DFT results

GeC₃ (No. 115); PBEsol (remark: doubtful: the cell and its end members may not have kept one structure); mixing energy relative to C and Ge in the Fd3̄m structure: 835.8 meV atom⁻¹